Computed values

O vacancy near the interface of orthorhombic HfO₂(100) on amorphous SiO₂, o-HfO₂, d = 1.8 Å from interface 1, 3 Hf neighbours by HSE06 (remark: one site in one model; this method missed its lab check) -> position of the 0/-2 level above the valence-band top of orthorhombic HfO₂ 4.98 eV, (0/-2) transition level below the conduction band minimum of orthorhombic HfO₂ 1.05 eV, (0/-2) charge transition level above the VBM of amorphous SiO₂ 5.55 eV, trap depth below the conduction band of amorphous SiO₂, 0/-2 transition 1.92 eV